1. W$_3$TaSSe$_7$ (Cm, No. 8), neutral $\mathrm{V_{Se}}$ defect (site 3 of 7), supercell size: 24 atoms, reference: pure elements: r2SCAN+D3(BJ) formation energy 2.6 eV
2. Hf3Sb (I-4): PBEsol heat of formation -0.4 eV atom⁻¹
3. ScGa2AlO6 (C2/c): LDA (remark: doubtful: it includes the strain energy of another functional's geometry) heat of formation -2.8 eV atom⁻¹
4. Pd$_5$Pt$_4$Ge$_4$ (P$\bar{1}$, No. 2): r2SCAN a 3.948 Å, unit-cell edge length b 7.365 Å, c 7.365 Å